Calculated properties

compound	symmetry	method	bandgap (r2SCAN, SOC not included) [eV]
PbCd2F8	I-42m	r²SCAN	2.25